| compound | space group | functional | remark | Tr(κL)/3 at room temperature with zero isotopic mass variance [W/mK] |
|---|---|---|---|---|
| Ga2AlAs3 | I-4m2, tetragonal | PBEsol | doubtful | 30.73 |